DFT results

Crystal  System  Functional  Smallest-magnitude principal value of the ¹H hyperfine tensor [MHz]  ¹H A-tensor principal component of second-largest magnitude [MHz]  Largest-magnitude principal value of the ¹H hyperfine tensor [MHz]
rutile tin dioxide  H_i-In_Sn complex, charge +1, spin 1/2, about C1 symmetry, nucleus: H with 1 O at 0.98 Å, part of the defect, 3.47 Å from the atom with the most spin  HSE06  -1.53  -1.70  3.32